First-principles data

[PBEsol ΔSCF on r2SCAN+rVV10 geometries] OH-terminated m-HfO2(-111) (terminal OH: 2.3 nm⁻², bridging OH: 2.3 nm⁻²), surface Hf atom (bonded to 6 O, and to O of the adsorbate; 1.9 Å below the adsorbate-free surface's top heavy atom; one of 2 alike) beside intact adsorbed tricarbonyl(2,3-dimethylbutadiene)ruthenium, coverage 0.76 per nm² (remark: its lab check passed, but had no case like this; less sure for a transition metal in a compound): Hf 4f7/2 core-level shift with respect to the substrate line = 0.15 eV
[PBEsol ΔSCF on r2SCAN+rVV10 geometries] dried amorphous SiO2 substrate with exposed, strained silicon sites and 1.4 × 10¹⁴ free OH groups per cm², Hf atom (bonded to 4 Br, and to O of the surface) of intact adsorbed HfBr4, coverage 0.69 per nm² (remark: not checked against measurements; one small patch, and a learned potential made the glass; the surface is metastable, as it has a lower form; at best metastable, as a reacted form is lower; less sure for a transition metal in a compound): XPS chemical shift of Hf 4f7/2 vs. Hf bonded to 4 Br in HfBr4(g) = -0.72 eV